Computed values

| Formula | Symmetry | Method | Result | experimental value |
|---|---|---|---|---|
| lithium copper oxide (Li$_{5}$CuO$_{3}$) | Immm, #71 | r²SCAN | mass per unit volume 2.86 g/cm3; energy above the lowest-energy combination of other phases 81 meV/atom; cohesive energy of the solid 3.93 eV per atom | - |
| iron vanadium oxide (FeVO$_{4}$) | I4$_{1}$md, #109 | r²SCAN+U | mass per unit volume 4.69 g/cm3; energy above the lowest-energy combination of other phases 84 meV/atom | FeVO4 (P-1): density 3650 kg/m³, or 3.65 g/cm³ |
| francium strontium antimonide (FrSrSb) | P4/nmm, #129 | r²SCAN+rVV10 | mass per unit volume 4.99 g/cm3; energy above the lowest-energy combination of other phases -58 meV/atom | - |
| Bi$_{2}$BrCl$_{5}$ | P2$_{1}$/m, #11 | PBE | mass per unit volume 3.33 g/cm3; energy above the lowest-energy combination of other phases 39 meV/atom; cohesive energy of the solid 2.65 eV per atom | - |
| ZrIBr | R$\bar{3}$m, #166 | r²SCAN+rVV10 | mass per unit volume 5.92 g/cm3; energy above the lowest-energy combination of other phases 39 meV/atom; cohesive energy of the solid 4.21 eV per atom | - |
| Mn$_{3}$HF$_{5}$ | I4$_{1}$md, #109 | r²SCAN+U | mass per unit volume 3.77 g/cm3; energy above the lowest-energy combination of other phases 24 meV/atom | - |
| cobalt rhenium oxide (Co$_{2}$ReO$_{6}$) | P4$_{2}$/mnm, #136 | r²SCAN | mass per unit volume 7.86 g/cm3; energy above the lowest-energy combination of other phases 76 meV/atom; cohesive energy of the solid 5.26 eV per atom | - |
| iron oxide (Fe$_{4}$O$_{5}$) | Cmcm, #63 | r²SCAN | mass per unit volume 5.73 g/cm3; energy above the lowest-energy combination of other phases 90 meV/atom; cohesive energy of the solid 5.16 eV per atom; DOS(E$_{F}$) 0.23 per eV per atom | - |
| sodium osmium fluoride (NaOsF$_{6}$) | Fm$\bar{3}$m, #225 | r²SCAN | mass per unit volume 3.79 g/cm3; energy above the lowest-energy combination of other phases 7 meV/atom; cohesive energy of the solid 4.15 eV per atom | - |
| magnesium scandium telluride (MgScTe₂) | R3m | r²SCAN | mass per unit volume 5.16 g/cm3; cohesive energy of the solid 3.66 eV per atom; DOS(E$_{F}$) 0.18 per eV per atom | - |
| chromium platinum silicide (Cr$_{6}$PtSi) | Pm$\bar{3}$, #200 | r²SCAN | mass per unit volume 8.17 g/cm3; energy above the lowest-energy combination of other phases 79 meV/atom; cohesive energy of the solid 4.03 eV per atom; DOS(E$_{F}$) 0.63 per eV per atom | - |
| Rb2CeCl6 | P-3m1 | r²SCAN+rVV10 | mass per unit volume 3.26 g/cm3; energy above the lowest-energy combination of other phases -50 meV/atom; cohesive energy of the solid 3.91 eV per atom | - |